Formula	Symmetry	Functional	Result
Y₂TmCs₃S₆	C2/m	r2SCAN+rVV10	hole mass (along b) 0.73 m_e; hole mass (along a) 0.73 m_e; hole mass (normal to the ab plane) 4.8 m_e
Al₂CaAs₂O₇	R32	r²SCAN	hole mass (in the ab plane) 23 m_e; hole mass (along c) 4.0 m_e